Calculations on a V_Ru^0 center in Al3RuSc2 (P63/mmc) (under ruthenium-rich conditions) with r2SCAN yield a defect formation energy of 3.23 eV.

With r2SCAN, we obtain for a V_Ag^0 center in InAgTh (P63/mmc) (under silver-rich conditions) a defect formation energy of 1.01 eV.